reaction MoHCp(CO)3* + O* → MoHCp(CO)2* + CO2* on Mo(110); harmonic transition-state theory on RPBE//rev-vdW-DF2 (remark: only an estimate, as no saddle converged); log10(kf/s⁻¹) at 200 °C, per site at unit coverages -5.3; log10(kf/s⁻¹) at 300 °C, per site at unit coverages -2.0; log10(kf/s⁻¹) at 400 °C, per site at unit coverages 0.3; log10(k_rev/s⁻¹) at 300 °C, per site at unit coverages 5.3
the reaction Rh(CH2CHCHCH2)(Cp)* + O* → Rh(CH2CHCCH2)(Cp)* + OH* on Rh(111); harmonic transition-state theory on RPBE//rev-vdW-DF2; log10(kf/s⁻¹) at 200 °C, per site at unit coverages -4.8; log10(kf/s⁻¹) at 300 °C, per site at unit coverages -1.8; log10(kf/s⁻¹) at 400 °C, per site at unit coverages 0.3; log10(k_rev/s⁻¹) at 300 °C, per site at unit coverages -5.1
elementary step CCHCHCHCHCC* + O* → CCHCHCCHCC* + OH* on Ru(10-15); harmonic transition-state theory on RPBE//rev-vdW-DF2 (remark: the barrier may be far too high, as the path may not begin at the reactant's lowest pose); log10(kf/s⁻¹) at 200 °C, per site at unit coverages -5.8; log10(kf/s⁻¹) at 300 °C, per site at unit coverages -2.4; log10(kf/s⁻¹) at 400 °C, per site at unit coverages 0.0; log10(k_rev/s⁻¹) at 300 °C, per site at unit coverages -0.9
reaction Ir(C2H4)2(Cp)* + H* → Ir(C2H4)2* + CpH* on Ir(211); harmonic transition-state theory on optB88-vdW//rev-vdW-DF2 (remark: the same calculation in rev-vdW-DF2 missed its lab check on barriers; the path may rise further; a lower path, on which other bonds change too, may exist; only an estimate, as no saddle converged); log10(kf/s⁻¹) at 200 °C, per site at unit coverages 2.0; log10(kf/s⁻¹) at 300 °C, per site at unit coverages 4.0; log10(kf/s⁻¹) at 400 °C, per site at unit coverages 5.5; log10(k_rev/s⁻¹) at 300 °C, per site at unit coverages -12.3